Simulation summary

Calculations on the Cd_Sn defect in RhSn₂ (I4/mcm) (1 of 16 replaced) with r2SCAN meta-GGA (remark: doubtful) yield a substitution energy E_sub of 0.20 eV. Calculations on the Al_Sn defect (next to 2 S and 4 Se) in ZrSn₃S₄Se₄ (Cm) (1 of 6 replaced) with PET-OMat-S (machine-learned potential) yield a substitution energy E_sub of -0.63 eV. With DFT (PBEsol), we obtain for the Sb_Cr defect in C15 TiCr₂ (1 of 16 replaced) a substitution energy E_sub of 0.26 eV. Calculations on the Ga_Ge defect in Ge₃Si₃N₈ (R3) (1 of 6 replaced) with MACE-MPA-0+D3(BJ) (machine-learned potential) yield a substitution energy E_sub of 0.13 eV. With DFT (PBEsol), we obtain for Ni substituting for Pd in Pd3In7 (Im-3m) (1 in 12) a substitution energy E_sub of 0.87 eV. With HSE06 hybrid DFT, we obtain for Li substituting for Cu in CuAl7 (P4/mmm) (1 in 4) (remark: doubtful: it includes the strain energy of another functional's geometry) a substitution energy E_sub of -0.14 eV. With DFT (PBEsol), we obtain for the Pb_Bi defect in Sr₄GaBi (C2/c) (1 of 4 replaced) a substitution energy E_sub of 0.73 eV. With HSE06 hybrid DFT, we obtain for the Cu_Ni defect in Ru₃IrNiAl₅ (P4mm) (1 of 4 replaced) a substitution energy E_sub of 0.53 eV. Calculations on the Zr_Ta defect in Ta₂PdS₆ (C2/m) (1 of 6 replaced) with r2SCAN+SOC (remark: doubtful: it includes the strain energy of another functional's geometry) yield a substitution energy E_sub of -0.90 eV. Calculations on Sb substituting for B in AgBC4N4 (P-43m) (1 in 4) with r2SCAN meta-GGA yield a substitution energy E_sub of 3.75 eV. Calculations on the Zr_Nb defect in YNbN₂ (P6₃/mmc) (1 of 8 replaced) with PET-OMAD-S (machine-learned potential) yield a substitution energy E_sub of -0.87 eV. Calculations on the Ir_Ta defect in TaSi₂ (tantalum disilicide) (P3₂12) (1 of 9 replaced) with DFT (PBEsol) yield a substitution energy E_sub of 1.31 eV. With HSE06 hybrid DFT, we obtain for Zn substituting for Tl in BaTlAs (P3m1) (1 in 9) (remark: doubtful: it includes the strain energy of another functional's geometry) a substitution energy E_sub of 0.61 eV. With DFT (PBEsol), we obtain for the Mn_Ni defect in MgNiO₂ (Pmmm) (1 of 8 replaced) a substitution energy E_sub of -1.32 eV. With r2SCAN+rVV10, we obtain for the Cd_Tl defect (site 1 of 4) in Tl₄SiS₄ (Cc) (1 of 16 replaced) (remark: doubtful: it includes the strain energy of another functional's geometry) a substitution energy E_sub of 0.99 eV. With optB88-vdW, we obtain for the Re_W defect in W₂B (ditungsten boride) (I4/mcm) (1 of 16 replaced) (remark: doubtful: it includes the strain energy of another functional's geometry) a substitution energy E_sub of 0.14 eV. With MACE-MPA-0 (machine-learned potential), we obtain for the Nb_Ta defect (site 1 of 4) in Ti₃Ta₄SiC₄ (P3m1) (1 of 16 replaced) a substitution energy E_sub of 0.10 eV. With DFT (PBEsol), we obtain for the Au_Fe defect (site 2 of 4) in Fe₁₃Ge₃ (Pm3̄m) (1 of 26 replaced) a substitution energy E_sub of 0.87 eV. Calculations on the Zn_Ge defect (site 1 of 2) in alpha-germanium nitride (1 of 12 replaced) with r2SCAN+rVV10 (remark: doubtful: it includes the strain energy of another functional's geometry) yield a substitution energy E_sub of 3.85 eV. Calculations on the Ag_Cu defect (site 1 of 2) in RhCu₃ (I4/mmm) (1 of 24 replaced) with PET-OMat-S (machine-learned potential) yield a substitution energy E_sub of 0.49 eV. With HSE06+D3(BJ), we obtain for the Na_Ta defect in TaS₂ (tantalum disulfide) (R3̄m) (1 of 8 replaced) a substitution energy E_sub of 2.65 eV. Calculations on O substituting for C (site 1 of 2) in Ti2CN (P-1) (1 in 6) with DFT-LDA (remark: doubtful: it includes the strain energy of another functional's geometry) yield a substitution energy E_sub of -4.46 eV. Calculations on As substituting for Ge in PdPtGe (P63mc) (1 in 12) with r2SCAN meta-GGA yield a substitution energy E_sub of 0.47 eV. With r2SCAN+SOC, we obtain for Mo substituting for Ti (14-fold site) in Ti3MnRh2 (P4/mmm) (1 in 12) a substitution energy E_sub of 1.67 eV.